First-principles data

When SiBr2(CH3)2 adsorbed on Mo(110) is calculated with r2SCAN+rVV10//rev-vdW-DF2 (remark: the same calculation in rev-vdW-DF2 missed its lab check), the chemisorption or physisorption energy (negative if bound) is -1.06 eV and the formation energy referenced to gas-phase CH$_{4}$, SiH$_{4}$, HBr and H$_{2}$ is -2.48 eV. We ran HSE06-D3//r2SCAN+rVV10 on Si(OEt)4 adsorbed on amorphous SiO2 with 4.1 OH per nm² (intact molecule, surface coverage 0.69 nm^-2) (remark: the same calculation in r2SCAN+rVV10 missed its lab check; one small patch, and a learned potential made the glass; the surface is metastable, as it has a lower form) and found that its E$_{slab}$+ads − E$_{slab}$ − E$_{ads}$,free is -1.63 eV. We ran vdW-DF2 on MoCl$_{5}$ on clean β-Mo$_{2}$N(001) (intact molecule, surface coverage 0.69 nm^-2) (remark: the same calculation in r2SCAN+rVV10 missed its lab check; the surface is metastable, as it has a lower form) and found that its E$_{slab}$+ads − E$_{slab}$ − E$_{ads}$,free is -5.39 eV. When H$_{2}$O on the GaN(0001) surface with 3/4 ML NH$_{2}$ and 1/4 ML NH$_{3}$ on the top Ga atoms (intact molecule, surface coverage 0.95 nm^-2) is calculated with r2SCAN+rVV10 (remark: not checked against measurements; the slab has an unscreened polarization field), the E$_{slab}$+ads − E$_{slab}$ − E$_{ads}$,free is -0.37 eV.